DFT results

F-43m phase of GaSb with C-for-Sb substitution at 6.25% of the Sb positions (doping level 1.1×10²¹ cm⁻³), periodic array of neutral dopants, at the undoped r2SCAN+rVV10 lattice, site symmetry -43m; r2SCAN (remark: not checked against measurements); mean C nearest-neighbour bond length: 2.078 angstrom; displacement of the C atom from its ideal lattice site: 0.00 angstrom; average distance from the original host atom to its nearest neighbors before substitution: 2.643 angstrom